Computed values

1. Mg5Y (R32, No. 155), neutral vacant Y site, 24-atom cell: revTPSS average DOS within approximately ±0.4 eV of the Fermi level 0.623 states/eV per atom
2. Zr7C2N5 (P-1, No. 2): r²SCAN+D3(BJ)-ATM average DOS within approximately ±0.4 eV of the Fermi level 0.287 states/eV per atom
3. Ca2NiAgC (P4/mmm, No. 123): hybrid DFT (HSE06) average DOS within approximately ±0.4 eV of the Fermi level 0.320 states/eV per atom, G_VRH 38.49 GPa, aggregate Young's modulus Y (VRH) 97.23 GPa, C11 126.8 GPa, C12 20.94 GPa, C13 21.13 GPa
4. V5Se4 (I4/m, No. 87): r²SCAN+rVV10 average DOS within approximately ±0.4 eV of the Fermi level 0.704 states/eV per atom
5. CrB-type nickel monoboride, As dopant on a Ni site, 1 in 12: DFT (r2SCAN) average DOS within approximately ±0.4 eV of the Fermi level 0.391 states/eV per atom
6. ScRhAs (P31m): DFT (PBEsol) average DOS within approximately ±0.4 eV of the Fermi level 0.641 states/eV per atom
7. Ti6CuZn (P4/mmm, No. 123), neutral interstitial N, 32-atom cell: DFT (r2SCAN) average DOS within approximately ±0.4 eV of the Fermi level 1.157 states/eV per atom
8. Ba2Cu3O5 (Cmmm, No. 65): DFT (PBEsol) average DOS within approximately ±0.4 eV of the Fermi level 0.281 states/eV per atom
9. NiAu4Cu3 (Pmmm, No. 47): DFT (LDA) average DOS within approximately ±0.4 eV of the Fermi level 0.500 states/eV per atom
10. ordered InTe0.5Se0.5 (R-3m, No. 166), Cl dopant on a Se site, 1 in 7: hybrid DFT (HSE06) average DOS within approximately ±0.4 eV of the Fermi level 0.405 states/eV per atom
11. AlB2-type ScB2 (P6/mmm), P substituting for B, 1 in 16: DFT (LDA) average DOS within approximately ±0.4 eV of the Fermi level 0.290 states/eV per atom
12. 9R-barium ruthenium trioxide, Nb dopant on a Ru site (site 1 of 2), 1 in 6: DFT (PBEsol) average DOS within approximately ±0.4 eV of the Fermi level 0.513 states/eV per atom
13. Ca6Zn5Sn (Immm): OFR2 average DOS within approximately ±0.4 eV of the Fermi level 0.557 states/eV per atom
14. Hf2FeIn (P4/mmm, No. 123), Co dopant on a Fe site, 25% Co: MS-PBEl average DOS within approximately ±0.4 eV of the Fermi level 0.725 states/eV per atom, spin polarization near E_F 15.92 %, maximum atom-resolved spin moment 1.267 Bohr magnetons
15. Pd7Cu2 (P-31m, No. 162): LDA (VWN) average DOS within approximately ±0.4 eV of the Fermi level 1.372 states/eV per atom
16. Y2Pd5Ag (I4/mmm, No. 139), neutral Y-on-Ag antisite defect, 32-atom cell: optB86b-vdW average DOS within approximately ±0.4 eV of the Fermi level 0.288 states/eV per atom